{"formula": "otherwise clean Ge(001)-2×1", "case": "reaction Cl* + H* → HCl(g) (recombinative desorption) at facing atoms of two dimer rows (Ge-Cl and Ge-H), 2.56 nm² cell", "xc": "RPBE//r2SCAN+rVV10", "remark": "r2SCAN+rVV10 missed its lab check on barriers", "activation barrier [eV]": 1.18, "reverse barrier (from the adsorbed products) [eV]": 0.21, "overall barrier (largest rise from any state to a later one, desorption included) [eV]": 1.18}
{"formula": "a-SiO2 surface, OH coverage 4.1 nm⁻²", "case": "reaction O-H* + O-NbF4* → (O)2NbF3* + HF (later ligand exchange; following O-H* + NbF5 → O-NbF4* + HF; the grafted Nb is bonded to one O and one OH of the surface), 1.45 nm² cell", "xc": "HSE06-D3(BJ)//r2SCAN+rVV10", "remark": "r2SCAN+rVV10 missed its lab check on barriers; a lower path may exist; one patch of a glass that a learned potential made; the saddle may be that of another motion", "activation barrier [eV]": 1.12, "reverse barrier (from the adsorbed products) [eV]": 0.03, "overall barrier (largest rise from any state to a later one, desorption included) [eV]": 1.30}
{"formula": "bare Pt(111)", "case": "reaction CCTBA → CO* + C11H10Co2O5* (dissociative adsorption), 1.07 nm² cell", "xc": "r2SCAN+rVV10", "remark": "this method missed its lab check on barriers; its electronic state is in doubt", "activation barrier (from the adsorbed state) [eV]": 0.24, "transition-state energy (relative to the separated reactants) [eV]": -2.72, "reverse barrier [eV]": 0.57, "overall barrier (largest rise from any state to a later one) [eV]": 0.24}
{"formula": "pristine tetragonal SrTiO3(001) with SrO termination", "case": "etch step SOCl2(g) → Cl (on 4 Sr) + SOCl (on 1 O and 3 Sr), with the surface's Ti-O, Sr-O, Sr-O and Sr-O parted (SOCl2 breaking its S-Cl bond), 1.21 nm² cell", "xc": "ωB97M-V//r2SCAN+rVV10", "remark": "not checked against measurements; a higher saddle may lie on the way; a lower path may exist; the path starts from an adduct; the saddle covers only a later part of the step; the saddle may be that of another motion", "activation barrier (from the start of the path) [eV]": 0.10, "transition-state energy (relative to the separated reactants) [eV]": -4.15, "overall barrier (largest rise from any state to a later one) [eV]": 0.10}